First-principles data

We ran r2SCAN on the (11-20) surface of Mg2SeTe [R-3m] (12.1 Å film) and found that its ionization potential is 5.1 eV.